## FeAl5 (space group I4/mcm), In substituting for Al (2-fold site), 1 in 40
r2SCAN meta-GGA results
density of states within about 0.4 eV of the Fermi level: 0.567 states/eV per atom

## Ta4MoSSe9 (space group R3m)
DFT-LDA results
density of states within about 0.4 eV of the Fermi level: 0.557 states/eV per atom